Simulation summary

diffusion of the Al self-interstitial along the Σ5 (210)[001] symmetric tilt grain boundary in L12 Al3Sc by DFT-r2SCAN (remark: not checked against measurements) => defect segregation energy with respect to bulk Al<sub>3</sub>Sc (negative = bound) -2.58 eV